ordered In0.75Ga0.25N [No. 215] was studied in PBEsol, where its a equals 4.864 Å.
Within r2SCAN+rVV10, the (110) TiTaNbC3 surface [No. 107] (6.7 Å film) is found to have a D(E) averaged from about 0.2 eV below to about 0.2 eV above EF of 0.236 states/eV per atom.